{"compound": "silicon carbide (SiC)", "space_group": "P63mc, no. 186", "system": "Sn dopant on the Si sublattice at the C core of the 90° Shockley partial on the basal plane, 4H polytype, Burgers vector 1/3⟨1-100⟩, line along ⟨11-20⟩, glide plane (0001), core structure: glide set, with the double-period reconstruction, one defect per 12.3 Å of line", "method": "r2SCAN meta-GGA", "shortest interatomic distance to Sn at the core in charge state 0 [Å]": 2.11, "Loewdin partial charge of the tin atom at the dislocation core, for overall defect charge 0 [e]": 1.10, "distance from the dislocation core center to the most stable site, q = 0 [Å]": 3.5, "percentage excess in Voronoi volume, in the pristine core, at its preferred site in charge state 0 [%]": 6.5}
{"compound": "Mo", "space_group": "Im-3m", "system": "Sn on Mo's site at the 1/2⟨111⟩ screw dislocation, Burgers vector 1/2⟨111⟩, line along ⟨111⟩, one defect per 8.1 Å of line", "method": "DFT (PBEsol)", "dNN(Sn) in the bulk [Å]": 2.77, "Löwdin atomic charge on Sn (bulk) [e]": -0.36}
{"compound": "zirconium (Zr)", "space_group": "P63/mmc, no. 194", "system": "Sn solute atom at an Zr lattice site near the I2 SF on (0001)", "method": "r2SCAN meta-GGA", "d_min(Sn–X) at the site nearest the fault plane, X = any neighboring atom [Å]": 3.158, "shortest bond length of Sn in the bulk-like region away from the fault [Å]": 3.154, "relaxation volume at a bulk-like site far from the fault plane [Å3]": -4.0}